Calculations on LaNiCu$_{4}$ intermetallic in P$\bar{6}$m2 with r²SCAN yield a resistivity ρ$_{a}$ at T = 300 K of 32 μΩ cm and an electrical resistivity along the c axis at 300 K of 13 μΩ cm.
Calculations on Ca$_{2}$Ni$_{7}$P$_{4}$ (calcium nickel phosphide) in Pmn2$_{1}$ with GGA-PBEsol yield a resistivity ρ$_{a}$ at T = 300 K of 46 μΩ cm, a ρ$_{b}$(300 K) of 130 μΩ cm and an electrical resistivity along the c axis at 300 K of 190 μΩ cm.